Simulation summary

* Ga<sub>2</sub>ZnLa<sub>3</sub> in P-3m1: r2SCAN unscreened plasma energy of free electrons 2.91 eV, lowest plasmon 12.29 eV, plasmonic quality −ε1/ε2 at 633 nm 0.07, sunlight absorbed by an opaque piece 39 %, daylight through a 10 nm film 18 %, width of hyperbolic range 0.00 eV
* ScAgSn in P-62m: r2SCAN unscreened plasma energy of free electrons 1.57 eV, least unscreened plasma energy over polarisations 1.30 eV, lowest plasmon 13.01 eV, sunlight absorbed by an opaque piece 48 %, daylight through a 10 nm film 23 %, width of hyperbolic range 0.00 eV
* Ni<sub>2</sub>LaBaAs<sub>2</sub> in P-3m1: r2SCAN unscreened plasma energy of free electrons 3.15 eV, least unscreened plasma energy over polarisations 0.79 eV, lowest plasmon 12.54 eV, sunlight absorbed by an opaque piece 55 %, daylight through a 10 nm film 45 %, width of hyperbolic range 0.14 eV
* IrAgBr<sub>6</sub> in C2/m: r2SCAN+rVV10 unscreened plasma energy of free electrons 1.31 eV, least unscreened plasma energy over polarisations 0.50 eV, lowest plasmon 1.84 eV, width of clear window above plasmon 0.27 eV, sunlight absorbed by an opaque piece 73 %, daylight through a 10 nm film 85 %
* Ni<sub>4</sub>MgCa<sub>2</sub>Ge<sub>3</sub> in P-4m2: r2SCAN unscreened plasma energy of free electrons 4.42 eV, least unscreened plasma energy over polarisations 3.79 eV, lowest plasmon 15.15 eV, plasmonic quality −ε1/ε2 at 633 nm 0.61, sunlight absorbed by an opaque piece 36 %, daylight through a 10 nm film 39 %
* ZnAuNb<sub>3</sub> in P2<sub>1</sub>3: r2SCAN unscreened plasma energy of free electrons 1.98 eV, lowest plasmon 16.37 eV, plasmonic quality −ε1/ε2 at 633 nm 0.17, sunlight absorbed by an opaque piece 35 %, daylight through a 10 nm film 16 %, mean interband ε2 from 800 to 2500 nm 65
* CuYGe in P6<sub>3</sub>/mmc: r2SCAN unscreened plasma energy of free electrons 2.65 eV, least unscreened plasma energy over polarisations 1.80 eV, lowest plasmon 14.72 eV, plasmonic quality −ε1/ε2 at 633 nm 0.40, sunlight absorbed by an opaque piece 47 %, daylight through a 10 nm film 36 %
* WNbTa<sub>6</sub> in Cmmm: r2SCAN unscreened plasma energy of free electrons 7.44 eV, least unscreened plasma energy over polarisations 6.94 eV, lowest plasmon 22.42 eV, plasmonic quality −ε1/ε2 at 633 nm 0.17, sunlight absorbed by an opaque piece 33 %, daylight through a 10 nm film 35 %
* IrY<sub>2</sub>Si in Amm2: r2SCAN unscreened plasma energy of free electrons 3.14 eV, least unscreened plasma energy over polarisations 1.90 eV, lowest plasmon 15.09 eV, plasmonic quality −ε1/ε2 at 633 nm 0.21, sunlight absorbed by an opaque piece 42 %, daylight through a 10 nm film 26 %
* Ga<sub>2</sub>LaGe in P4/mmm: r2SCAN unscreened plasma energy of free electrons 6.82 eV, least unscreened plasma energy over polarisations 6.69 eV, lowest plasmon 13.94 eV, plasmonic quality −ε1/ε2 at 633 nm 0.62, sunlight absorbed by an opaque piece 25 %, daylight through a 10 nm film 17 %
* RuFe<sub>4</sub>V<sub>5</sub> in P4/mmm: r2SCAN unscreened plasma energy of free electrons 4.69 eV, least unscreened plasma energy over polarisations 3.87 eV, lowest plasmon 15.22 eV, sunlight absorbed by an opaque piece 41 %, daylight through a 10 nm film 21 %, width of hyperbolic range 0.00 eV
* Rh<sub>3</sub>TaSc<sub>2</sub> in Cmmm: r2SCAN unscreened plasma energy of free electrons 5.10 eV, least unscreened plasma energy over polarisations 4.28 eV, lowest plasmon 11.66 eV, plasmonic quality −ε1/ε2 at 633 nm 0.16, sunlight absorbed by an opaque piece 43 %, daylight through a 10 nm film 39 %